Simulation summary

With DFT (r2SCAN), we obtain for Zr6AgIn [Fm-3m] a bulk modulus of 101 GPa. Calculations on quadruple perovskite YCu3Mn4O12 with r2SCAN+U yield a bulk modulus of 222 GPa. With r2SCAN+rVV10, we obtain for CdInSbS [R3m] a bulk modulus of 50 GPa. Calculations on La5SiTe4 [I4/m] with r2SCAN+rVV10 yield a bulk modulus of 59 GPa.